B20 cobalt monosilicide (space group P213), In_Si, 1 out of 16 by DFT-PBEsol (remark: doubtful) -> total magnetic moment per cell 0.310 Bohr magnetons, highest spin magnetic moment among all atomic sites 0.030 Bohr magnetons
GeSi3 (space group P3m1), neutral Ge vacancy (site 3 of 4), 48-atom cell by DFT-r2SCAN (remark: doubtful) -> total magnetic moment per cell 0.497 Bohr magnetons, highest spin magnetic moment among all atomic sites 0.058 Bohr magnetons
Ag2 O7 P2 Pd1 (space group C2/c), N_O (site 2 of 4), 1 out of 14 by revPBE (remark: doubtful) -> total magnetic moment per cell 0.958 Bohr magnetons, highest spin magnetic moment among all atomic sites 0.301 Bohr magnetons
ilmenite-type MgSnO3 (space group R-3), Li substituting for Mg, 1 in 8 by DFT-PBEsol -> total magnetic moment per cell 0.996 Bohr magnetons, highest spin magnetic moment among all atomic sites 0.100 Bohr magnetons